First-principles data

HISS run on diamond-cubic germanium, complex of Sn on a lattice site and S on a lattice site, spin magnetic moments of 0 and 1 μB in charge states +2 and +1, respectively (remark: such barriers missed their lab check, and real ones can be far lower) finished: Marcus capture barrier (electron capture at charge +2) = 1.54 eV, classical capture barrier from the configuration-coordinate curves (hole capture at charge +1) = 1.18 eV, Marcus capture barrier (hole capture at charge +1) = 1.60 eV